Simulation summary

[r2SCAN] AgPdTe2 (Pmma): plasma energy ħω_p = 4.48 eV, square root of the mean-square Fermi velocity = 6.12 ×10⁵ m/s, resistivity–mean free path product (ρλ) = 16.2 ×10⁻¹⁶ Ω m², minimum plasma frequency = 3.76 eV, largest principal plasma frequency = 5.04 eV, ρ × λ (best axis) = 13.1 ×10⁻¹⁶ Ω m²
[r2SCAN] YIn2 (Imma, orthorhombic): plasma energy ħω_p = 3.97 eV, square root of the mean-square Fermi velocity = 5.12 ×10⁵ m/s, resistivity–mean free path product (ρλ) = 17.1 ×10⁻¹⁶ Ω m², minimum plasma frequency = 3.63 eV, largest principal plasma frequency = 4.40 eV, ρ × λ (best axis) = 13.4 ×10⁻¹⁶ Ω m²
[r2SCAN] Hf3NiPd3As4 (Pm): plasma energy ħω_p = 0.96 eV, square root of the mean-square Fermi velocity = 2.92 ×10⁵ m/s, resistivity–mean free path product (ρλ) = 165 ×10⁻¹⁶ Ω m², minimum plasma frequency = 0.67 eV, largest principal plasma frequency = 1.14 eV, ρ × λ (best axis) = 105 ×10⁻¹⁶ Ω m²
[r2SCAN] NbAgZn6 (P4/mmm, tetragonal): plasma energy ħω_p = 4.89 eV, square root of the mean-square Fermi velocity = 5.68 ×10⁵ m/s, resistivity–mean free path product (ρλ) = 13.1 ×10⁻¹⁶ Ω m², minimum plasma frequency = 3.90 eV, largest principal plasma frequency = 5.31 eV, ρ × λ (best axis) = 11.6 ×10⁻¹⁶ Ω m²
[r2SCAN] Nb5Mo4Zn (P4/mmm): plasma energy ħω_p = 4.97 eV, square root of the mean-square Fermi velocity = 5.43 ×10⁵ m/s, resistivity–mean free path product (ρλ) = 11.9 ×10⁻¹⁶ Ω m², minimum plasma frequency = 3.25 eV, largest principal plasma frequency = 5.63 eV, ρ × λ (best axis) = 9.40 ×10⁻¹⁶ Ω m²
[r2SCAN] Sc2Mn12Si7 (P-6, hexagonal): plasma energy ħω_p = 1.66 eV, square root of the mean-square Fermi velocity = 2.08 ×10⁵ m/s, resistivity–mean free path product (ρλ) = 38.9 ×10⁻¹⁶ Ω m², minimum plasma frequency = 1.26 eV, largest principal plasma frequency = 2.26 eV, ρ × λ (best axis) = 21.2 ×10⁻¹⁶ Ω m²
[r2SCAN+rVV10] Sr2YSe3 (P-3m1, trigonal): plasma energy ħω_p = 3.09 eV, square root of the mean-square Fermi velocity = 6.29 ×10⁵ m/s, resistivity–mean free path product (ρλ) = 32.9 ×10⁻¹⁶ Ω m², minimum plasma frequency = 1.50 eV, largest principal plasma frequency = 3.63 eV, ρ × λ (best axis) = 23.9 ×10⁻¹⁶ Ω m²
[r2SCAN] Sr9Ge3N2 (P-3m1, trigonal): plasma energy ħω_p = 1.90 eV, square root of the mean-square Fermi velocity = 2.97 ×10⁵ m/s, resistivity–mean free path product (ρλ) = 45.1 ×10⁻¹⁶ Ω m², minimum plasma frequency = 1.81 eV, largest principal plasma frequency = 1.94 eV, ρ × λ (best axis) = 42.9 ×10⁻¹⁶ Ω m²
[r2SCAN] RhCu3 (Pm-3m, cubic): plasma energy ħω_p = 5.08 eV, square root of the mean-square Fermi velocity = 4.09 ×10⁵ m/s, resistivity–mean free path product (ρλ) = 8.24 ×10⁻¹⁶ Ω m²
[r2SCAN] NbV2 (Fd-3m, cubic): plasma energy ħω_p = 3.23 eV, square root of the mean-square Fermi velocity = 1.70 ×10⁵ m/s, resistivity–mean free path product (ρλ) = 9.53 ×10⁻¹⁶ Ω m²
[r2SCAN] Mg2Pd2Au3 (C2/m): plasma energy ħω_p = 6.15 eV, square root of the mean-square Fermi velocity = 8.87 ×10⁵ m/s, resistivity–mean free path product (ρλ) = 11.9 ×10⁻¹⁶ Ω m², minimum plasma frequency = 5.64 eV, largest principal plasma frequency = 6.85 eV, ρ × λ (best axis) = 9.84 ×10⁻¹⁶ Ω m²
[r2SCAN] Y2RhB10 (Pbam, orthorhombic): plasma energy ħω_p = 3.31 eV, square root of the mean-square Fermi velocity = 5.26 ×10⁵ m/s, resistivity–mean free path product (ρλ) = 25.0 ×10⁻¹⁶ Ω m², minimum plasma frequency = 2.71 eV, largest principal plasma frequency = 4.08 eV, ρ × λ (best axis) = 17.6 ×10⁻¹⁶ Ω m²